1. gaseous SiHMe3⁺, doublet, cation of: trimethylsilane: ωB97X-D3(BJ) largest carbon–silicon–hydrogen bond angle 117 °